formula & symmetry & system & functional & hole mass (harmonic mean over directions) [m_e] & energy relative to the unstrained cell [meV/atom] & uniaxial stress, positive in tension [GPa] \\
\hline
As5 Ga6 P1 & C2, #5 & +3% uniaxial strain along [100] & r2SCAN meta-GGA & 0.129 & 6.765 & 3.243 \\